First-principles data

Within DFT-r2SCAN, Na2LuCO7P [P2_1/m, no. 11] is found to have an electron occupation of the 5d subshell per lutetium atom of 1.2, an occupied Lu 5d band center relative to the valence band maximum of -3.90 eV, an electron occupation of the 4f subshell per lutetium atom of 14, an occupied Lu 4f band center relative to the valence band maximum of -2.31 eV, an electron occupation of the 2p subshell per carbon atom of 1.4 and an occupied C 2p band center relative to the valence band maximum of -5.59 eV. Ga8Ir2Rh [C2/m, no. 12] was studied in DFT-r2SCAN, where its electron occupation of the 4p subshell per gallium atom equals 1.9 and its barycentre of the filled part of the Ga 4p band referenced to the Fermi energy equals -4.38 eV. SrBiCuOSe2 [P21/m] was studied in DFT-r2SCAN, where its electron occupation of the 2p subshell per oxygen atom equals 5.1, its occupied O 2p band center relative to the valence band maximum equals -3.42 eV, its electron occupation of the 4p subshell per selenium atom equals 4.9 and its occupied Se 4p band center relative to the valence band maximum equals -2.93 eV. Within DFT-r2SCAN, Mg2As2O5 [P-1, no. 2] is found to have an electron occupation of the 4s subshell per arsenic atom of 1.3, an occupied As 4s band center relative to the valence band maximum of -7.11 eV, an electron occupation of the 4p subshell per arsenic atom of 1.7, an occupied As 4p band center relative to the valence band maximum of -4.13 eV, an electron occupation of the 2p subshell per oxygen atom of 5.2 and an occupied O 2p band center relative to the valence band maximum of -3.48 eV. Within DFT-r2SCAN, PdMn2N [Pmmn, no. 59] is found to have an electron occupation of the 3d subshell per manganese atom of 5.4, a barycentre of the filled part of the Mn 3d band referenced to the Fermi energy of -3.34 eV, an electron occupation of the 4d subshell per palladium atom of 9.4, a barycentre of the filled part of the Pd 4d band referenced to the Fermi energy of -2.82 eV, an electron occupation of the 2p subshell per nitrogen atom of 4.4 and a barycentre of the filled part of the N 2p band referenced to the Fermi energy of -5.41 eV. Pt2LaSb2 [P4/nmm, no. 129] was studied in DFT-r2SCAN, where its electron occupation of the 5d subshell per lanthanum atom equals 2.1, its barycentre of the filled part of the La 5d band referenced to the Fermi energy equals -2.71 eV, its electron occupation of the 4f subshell per lanthanum atom equals 0.2, its barycentre of the filled part of the La 4f band referenced to the Fermi energy equals -1.84 eV, its electron occupation of the 5d subshell per platinum atom equals 9.1 and its barycentre of the filled part of the Pt 5d band referenced to the Fermi energy equals -3.78 eV. Within r²SCAN+rVV10, InCuY2Se4 [Cmcm, no. 63] is found to have an electron occupation of the 4p subshell per selenium atom of 4.7 and an occupied Se 4p band center relative to the valence band maximum of -3.31 eV. Within DFT-r2SCAN, Rb2TlBiO4 [I-4] is found to have an electron occupation of the 6s subshell per bismuth atom of 1.6, an occupied Bi 6s band center relative to the valence band maximum of -8.86 eV, an electron occupation of the 6p subshell per bismuth atom of 1.4, an occupied Bi 6p band center relative to the valence band maximum of -3.98 eV, an electron occupation of the 2p subshell per oxygen atom of 5.0 and an occupied O 2p band center relative to the valence band maximum of -2.83 eV. ordered Hf0.5Ti1.5As [I4mm, no. 107] was studied in DFT-r2SCAN, where its electron occupation of the 5d subshell per hafnium atom equals 3.3, its barycentre of the filled part of the Hf 5d band referenced to the Fermi energy equals -2.75 eV, its electron occupation of the 3d subshell per titanium atom equals 3.0, its barycentre of the filled part of the Ti 3d band referenced to the Fermi energy equals -1.60 eV, its electron occupation of the 4s subshell per arsenic atom equals 1.5 and its barycentre of the filled part of the As 4s band referenced to the Fermi energy equals -12.28 eV. Within DFT-r2SCAN, Ca3NiSi3 [C2/m] is found to have an electron occupation of the 3d subshell per nickel atom of 8.9, a barycentre of the filled part of the Ni 3d band referenced to the Fermi energy of -2.00 eV, an electron occupation of the 3p subshell per silicon atom of 3.6 and a barycentre of the filled part of the Si 3p band referenced to the Fermi energy of -2.43 eV. Within r²SCAN+rVV10, IrLa3Se2 [Fddd, no. 70] is found to have an electron occupation of the 5d subshell per lanthanum atom of 2.0, a barycentre of the filled part of the La 5d band referenced to the Fermi energy of -2.97 eV, an electron occupation of the 4f subshell per lanthanum atom of 0.2, a barycentre of the filled part of the La 4f band referenced to the Fermi energy of -2.55 eV, an electron occupation of the 5d subshell per iridium atom of 8.0 and a barycentre of the filled part of the Ir 5d band referenced to the Fermi energy of -2.70 eV. Ag9Ge2O8(NO3) [P1] was studied in DFT-r2SCAN, where its electron occupation of the 2p subshell per nitrogen atom equals 1.8, its occupied N 2p band center relative to the valence band maximum equals -9.07 eV, its electron occupation of the 2p subshell per oxygen atom equals 4.9 and its occupied O 2p band center relative to the valence band maximum equals -3.77 eV. Within r²SCAN+rVV10, GaBiTl2I6 [R3, no. 146] is found to have an electron occupation of the 6s subshell per thallium atom of 2.0, an occupied Tl 6s band center relative to the valence band maximum of -4.99 eV, an electron occupation of the 6p subshell per thallium atom of 0.9, an electron occupation of the 6s subshell per bismuth atom of 2.0, an occupied Bi 6s band center relative to the valence band maximum of -11.28 eV and an electron occupation of the 6p subshell per bismuth atom of 2.3. Within r²SCAN+rVV10, C6H6ClO2PSn [P-1] is found to have an electron occupation of the 5s subshell per tin atom of 1.7, an occupied Sn 5s band center relative to the valence band maximum of -3.29 eV, an electron occupation of the 5p subshell per tin atom of 1.1, an occupied Sn 5p band center relative to the valence band maximum of -2.53 eV, an electron occupation of the 1s subshell per hydrogen atom of 0.8 and an occupied H 1s band center relative to the valence band maximum of -5.26 eV. CdYbNa2Sb2 [Pmc2_1, no. 26] was studied in r²SCAN+rVV10, where its electron occupation of the 5d subshell per ytterbium atom equals 1.8, its electron occupation of the 4f subshell per ytterbium atom equals 13.9, its occupied Yb 4f band center relative to the valence band maximum equals -0.18 eV, its electron occupation of the 4d subshell per cadmium atom equals 10, its occupied Cd 4d band center relative to the valence band maximum equals -9.81 eV and its electron occupation of the 5s subshell per antimony atom equals 1.6. Within DFT-r2SCAN, ordered Hf0.5Zr0.5W2 [F-43m, no. 216] is found to have an electron occupation of the 5d subshell per hafnium atom of 2.9, a barycentre of the filled part of the Hf 5d band referenced to the Fermi energy of -1.77 eV, an electron occupation of the 4d subshell per zirconium atom of 3.0, a barycentre of the filled part of the Zr 4d band referenced to the Fermi energy of -1.74 eV, an electron occupation of the 5d subshell per tungsten atom of 5.0 and a barycentre of the filled part of the W 5d band referenced to the Fermi energy of -2.36 eV. BaPbF6 [R-3m] was studied in DFT-r2SCAN, where its electron occupation of the 5p subshell per barium atom equals 6.0, its occupied Ba 5p band center relative to the valence band maximum equals -8.42 eV, its electron occupation of the 6s subshell per lead atom equals 0.8, its occupied Pb 6s band center relative to the valence band maximum equals -5.82 eV, its electron occupation of the 6p subshell per lead atom equals 0.7 and its occupied Pb 6p band center relative to the valence band maximum equals -2.66 eV. Sc4CuGa3 [R-3m] was studied in DFT-r2SCAN, where its electron occupation of the 4p subshell per gallium atom equals 2.6 and its barycentre of the filled part of the Ga 4p band referenced to the Fermi energy equals -2.46 eV. Within DFT-r2SCAN, ytterbium orthoarsenate [I4_1/amd, no. 141] is found to have an electron occupation of the 4p subshell per arsenic atom of 1.2, an occupied As 4p band center relative to the valence band maximum of -4.80 eV, an electron occupation of the 2p subshell per oxygen atom of 4.9 and an occupied O 2p band center relative to the valence band maximum of -2.40 eV. Within DFT-r2SCAN, Ir5Sc2SiB2 [P4/mbm, no. 127] is found to have an electron occupation of the 2p subshell per boron atom of 2.6 and a barycentre of the filled part of the B 2p band referenced to the Fermi energy of -5.57 eV. actinium oxybromide [P4/nmm, no. 129] was studied in DFT-r2SCAN, where its electron occupation of the 4p subshell per bromine atom equals 5.3 and its occupied Br 4p band center relative to the valence band maximum equals -1.54 eV. SrBaSb2As2 [Pm, no. 6] was studied in r²SCAN+rVV10, where its electron occupation of the 4s subshell per arsenic atom equals 1.8, its barycentre of the filled part of the As 4s band referenced to the Fermi energy equals -10.61 eV, its electron occupation of the 4p subshell per arsenic atom equals 3.9 and its barycentre of the filled part of the As 4p band referenced to the Fermi energy equals -2.77 eV. TaNi3Se4 [P-43m] was studied in DFT-r2SCAN, where its electron occupation of the 3d subshell per nickel atom equals 8.8, its barycentre of the filled part of the Ni 3d band referenced to the Fermi energy equals -1.78 eV, its electron occupation of the 5d subshell per tantalum atom equals 4.2, its barycentre of the filled part of the Ta 5d band referenced to the Fermi energy equals -3.32 eV, its electron occupation of the 4p subshell per selenium atom equals 4.5 and its barycentre of the filled part of the Se 4p band referenced to the Fermi energy equals -3.90 eV. PaCr2Se6 [C2/m, no. 12] was studied in r²SCAN+rVV10, where its electron occupation of the 3d subshell per chromium atom equals 4.8, its barycentre of the filled part of the Cr 3d band referenced to the Fermi energy equals -1.76 eV, its electron occupation of the 6d subshell per protactinium atom equals 2.8, its electron occupation of the 5f subshell per protactinium atom equals 1.7, its barycentre of the filled part of the Pa 5f band referenced to the Fermi energy equals -1.24 eV and its electron occupation of the 4p subshell per selenium atom equals 4.3. Within r²SCAN+rVV10, Sb2XeF16 [P-1, no. 2] is found to have an electron occupation of the 5s subshell per antimony atom of 0.6, an occupied Sb 5s band center relative to the valence band maximum of -6.73 eV, an electron occupation of the 5p subshell per antimony atom of 0.8, an occupied Sb 5p band center relative to the valence band maximum of -3.40 eV, an electron occupation of the 5p subshell per xenon atom of 2.1 and an occupied Xe 5p band center relative to the valence band maximum of -7.16 eV. Pt4Ti3Sb4 [I-42m, no. 121] was studied in DFT-r2SCAN, where its electron occupation of the 3d subshell per titanium atom equals 2.8, its occupied Ti 3d band center relative to the valence band maximum equals -1.96 eV, its electron occupation of the 5d subshell per platinum atom equals 9.0, its occupied Pt 5d band center relative to the valence band maximum equals -3.99 eV, its electron occupation of the 5s subshell per antimony atom equals 1.6 and its occupied Sb 5s band center relative to the valence band maximum equals -9.76 eV. Pd2Hf2Ge [P4/mbm, no. 127] was studied in DFT-r2SCAN, where its electron occupation of the 4p subshell per germanium atom equals 3.0 and its barycentre of the filled part of the Ge 4p band referenced to the Fermi energy equals -3.32 eV. Within DFT-r2SCAN, Ga4Cu3PtSr2 [P-4m2, no. 115] is found to have an electron occupation of the 4p subshell per gallium atom of 2.5 and a barycentre of the filled part of the Ga 4p band referenced to the Fermi energy of -2.59 eV. Within r²SCAN+rVV10, Bi2CuPtBa [P2_1/m, no. 11] is found to have an electron occupation of the 5p subshell per barium atom of 6.0, a barycentre of the filled part of the Ba 5p band referenced to the Fermi energy of -13.72 eV, an electron occupation of the 5d subshell per platinum atom of 9.2, a barycentre of the filled part of the Pt 5d band referenced to the Fermi energy of -3.22 eV, an electron occupation of the 3d subshell per copper atom of 9.8 and a barycentre of the filled part of the Cu 3d band referenced to the Fermi energy of -2.75 eV. UCa2Tl3Te6 [C2/m, no. 12] was studied in r²SCAN+rVV10, where its electron occupation of the 6s subshell per thallium atom equals 1.9, its occupied Tl 6s band center relative to the valence band maximum equals -4.59 eV, its electron occupation of the 6p subshell per thallium atom equals 1.1, its electron occupation of the 6d subshell per uranium atom equals 2.7, its electron occupation of the 5f subshell per uranium atom equals 2.9 and its occupied U 5f band center relative to the valence band maximum equals -0.84 eV. Within DFT-r2SCAN, SnAl2Ga2 [P4/mbm, no. 127] is found to have an electron occupation of the 4s subshell per gallium atom of 1.2, a barycentre of the filled part of the Ga 4s band referenced to the Fermi energy of -5.50 eV, an electron occupation of the 4p subshell per gallium atom of 2.0, a barycentre of the filled part of the Ga 4p band referenced to the Fermi energy of -4.22 eV, an electron occupation of the 3p subshell per aluminum atom of 1.9 and a barycentre of the filled part of the Al 3p band referenced to the Fermi energy of -4.58 eV. CuGeP2 [I-42d, no. 122] was studied in DFT-r2SCAN, where its electron occupation of the 3d subshell per copper atom equals 9.6, its barycentre of the filled part of the Cu 3d band referenced to the Fermi energy equals -3.26 eV, its electron occupation of the 4s subshell per germanium atom equals 1.3, its barycentre of the filled part of the Ge 4s band referenced to the Fermi energy equals -9.65 eV, its electron occupation of the 4p subshell per germanium atom equals 2.4 and its electron occupation of the 3p subshell per phosphorus atom equals 3.7.